Within r2SCAN+rVV10, a surface Hf atom (bonded to 6 O, and to Cl of the adsorbate; 1.9 Å below the adsorbate-free surface's top heavy atom; one of 2 alike) beside intact adsorbed BCl3 on hydroxylated monoclinic HfO2(-111), with 2.3 terminal OH and 2.3 bridging OH per nm² (coverage 0.76 per nm²) (remark: a bond of the surface opens) is found to have a Hf-O bond length (min) of 2.01 Å, a largest bond length d(Hf–O) of 2.27 Å and a Hf–Cl bond length to the adsorbate of 3.06 Å.